At the r2SCAN+D3(BJ)-ATM level, the (010) surface plane of orthorhombic MgZn₄Se₄Te in Imm2 (8.2 Å thick layer) shows a CBM depth below vacuum of 3.6 eV.
At the r2SCAN+SOC level, a neutral Nb vacancy defect (Vac_Nb) (next to 6 Mo and 2 Nb) in orthorhombic Nb₃WMo₂ in Cmmm (24-atom host supercell) shows a density of states within about 0.4 eV of the Fermi energy of 0.784 states/eV per atom.
According to SOGGA11, Ca incorporated on the Mg sublattice (Ca_Mg) (next to 2 Au, 4 Mg and 6 Pt) in monoclinic Mg₆Pt₅Au in P2/m (1 in every 12 substituted) (remark: doubtful: it includes the strain energy of another functional's geometry) has a substitution energy of 1.2 eV.
At the r2SCAN level, tetragonal BaAuNiSn₂ in P4/nmm shows a formation enthalpy of -0.5 eV atom⁻¹.